DFT results

MFM capacitor at 0 V (ferroelectric: tetragonal P4mm PbZr₀.₅Ti₀.₅O₃ (001), both electrodes: Cr (001)), 17 cation planes thick, ending in (Zr,Ti)O2, ordered alloy, bcc Cr strained to fit the film, abrupt single-domain model, planes counted from the interface that the polarization points away from by r2SCAN+rVV10 (remark: not checked against measurements) -> density of states at the Fermi level in cation plane 1 0.14 per eV per cation, density of states at the Fermi level in cation plane 2 0.0043 per eV per cation, density of states at the Fermi level in cation plane 3 0.0053 per eV per cation, density of states at the Fermi level in cation plane 4 0.00013 per eV per cation, density of states at the Fermi level in cation plane 5 0.00021 per eV per cation, density of states at the Fermi level in cation plane 6 5.3e-06 per eV per cation